First-principles data

At the DFT (r2SCAN) level, orthorhombic BiCd₂O₂(AsO₄) (Cmc2₁, No. 36) shows an atomic volume of 14.2 Å³/atom.
According to DFT (r2SCAN), the Sᵢ defect in cubic DyPtBi (F4̄3m, No. 216) (remark: 4f moments left out) has an interstitial sulfur binding energy of -0.60 eV, an excess volume of the cell with one added S atom over the pristine cell of 17.3 Å3 and a change in total magnetization of the cell upon insertion of one S atom of 0.00 μB.